DFT results

Si₃N₄ [P6₃/m], at 15 GPa, started as P63
functional: GFN1-xTB (tight binding)
enthalpy relative to the P63/m phase: 0.000 meV atom⁻¹